Within HSE06, nitrogen on the oxygen site near the interface of a-HfO₂ on a-InGaZn₄O₇ (site in the amorphous HfO₂ film, 5.5 Å off interface 2, CN = 4 (Hf)) (remark: one site in one model) is found to have a net spin moment (charge state 0) of 1 μB, a length of the N atom's shortest bond, to Hf (charge state 0) of 2.120 Å, an intrinsic atomic orbital (IAO) charge of the N atom (charge state 0) of -0.68 e and a largest Hirshfeld spin of one atom, on N (charge state 0) of 0.64 μB.